Formula; System; Method; Remark; Core-level C 1s binding-energy shift (relative to C bonded to 2 H and 2 C in gaseous BuSH, 1.52 and 1.53 Å from its heavy neighbours) [eV]
dried amorphous SiO₂ substrate with exposed, strained silicon sites and 1.4 × 10¹⁴ free OH groups per cm²; "C atom (bonded to 2 H and 2 C; the lower in binding energy of 2 such) of intact adsorbed BuSH, adsorption density 0.69 nm⁻²"; HSE06 ΔSCF on r²SCAN+rVV10 geometries; "not checked against measurements; one small patch, and a learned potential made the glass; the surface is metastable, as it has a lower form"; 0.05